DFT results

[r²SCAN+D3(BJ)] monoclinic NbCdCl4 (space group C2/m): average distance from the Cl site to its 3 nearest neighbors = 2.782 angstrom